{"compound": "BaNiO3", "space_group": "P63mc", "system": "Rh at the Ni position, 1 out of 6", "method": "PBEsol", "net spin moment of the cell [μB]": 1, "largest spin moment on one atom [μB]": 0.493}
{"compound": "Ba5Sb4", "space_group": "P21/c", "system": "S at the Sb position (7-fold site), 1 out of 16", "method": "r2SCAN+rVV10", "net spin moment of the cell [μB]": 1}
{"compound": "SrZnO2", "space_group": "P3121", "system": "N substituting for O, 1 in 18", "method": "vdW-DF2", "net spin moment of the cell [μB]": 1, "largest spin moment on one atom [μB]": 0.500}
{"compound": "ZrRhPdNi", "space_group": "Pmmm", "system": "Au at the Rh position, 1 out of 8", "method": "N12", "remark": "doubtful", "net spin moment of the cell [μB]": 0.001}
{"compound": "Cu2ZnSiSe4", "space_group": "Pmn21", "system": "Bi substituting for Si, 1 in 4", "method": "PBEsol", "remark": "doubtful", "net spin moment of the cell [μB]": 0.445, "largest spin moment on one atom [μB]": 0.046}
{"compound": "Sr2ZrMnO6", "space_group": "Fm-3m", "system": "N at the O position, 1 out of 24", "method": "HLE16", "remark": "not the ground state; doubtful", "net spin moment of the cell [μB]": 11, "largest spin moment on one atom [μB]": 3.375}
{"compound": "Sr2H3NO6", "space_group": "P-62m", "system": "Si at the N position, x_Si = 25%", "method": "r2SCAN", "net spin moment of the cell [μB]": 1, "largest spin moment on one atom [μB]": 0.088}
{"compound": "Sr3Ti2RuO9", "space_group": "P-3m1", "system": "Ba substituting for Sr (site 2 of 2), 1 in 6", "method": "HSE06", "remark": "doubtful", "net spin moment of the cell [μB]": 0.000, "largest spin moment on one atom [μB]": 1.517}
{"compound": "BrCl", "space_group": "Cmcm", "system": "neutral Br monovacancy, 32 atoms per supercell", "method": "PBEsol+D3(BJ)", "remark": "doubtful: the moment doesn't fit the electron count, so bands are partly filled on this k-mesh", "net spin moment of the cell [μB]": 0.709, "largest spin moment on one atom [μB]": 0.070}
{"compound": "ordered Sn0.25Ge0.5Si0.25Se2", "space_group": "P2", "system": "In at the Ge position (site 2 of 2), 1 out of 8", "method": "PBEsol", "remark": "doubtful: the moment doesn't fit the electron count, so bands are partly filled on this k-mesh", "net spin moment of the cell [μB]": 0.735, "largest spin moment on one atom [μB]": 0.057}
{"compound": "Mg3V2O8", "space_group": "Cmce", "system": "As substituting for Mg (site 1 of 2), 1 in 6", "method": "v2-sregTM", "net spin moment of the cell [μB]": 1, "largest spin moment on one atom [μB]": 0.453}
{"compound": "SrCuSF", "space_group": "P4/nmm", "system": "Bi at the S position, 1 out of 8", "method": "PBEsol", "remark": "doubtful", "net spin moment of the cell [μB]": 0.333, "largest spin moment on one atom [μB]": 0.052}
{"compound": "FeSi-type RuSi", "space_group": "P213", "system": "Co substituting for Si, 1 in 16", "method": "r2SCAN+rVV10", "remark": "doubtful: the moment doesn't fit the electron count, so bands are partly filled on this k-mesh", "net spin moment of the cell [μB]": 4.479, "largest spin moment on one atom [μB]": 2.292}
{"compound": "Rb2MgMnF6", "space_group": "P4/mmm", "system": "neutral Rb monovacancy, 30 atoms per supercell", "method": "MGGAC", "remark": "not the ground state", "net spin moment of the cell [μB]": 13.98, "largest spin moment on one atom [μB]": 4.482}
{"compound": "InGaF6", "space_group": "R-3", "system": "Cd substituting for In, 1 in 4", "method": "LDA", "net spin moment of the cell [μB]": 1, "largest spin moment on one atom [μB]": 0.169}
{"compound": "stibnite Sb2S3", "space_group": "Pnma", "system": "Cr substituting for Sb (3-fold site), 1 in 16", "method": "r2SCAN+rVV10", "net spin moment of the cell [μB]": 3, "largest spin moment on one atom [μB]": 2.859}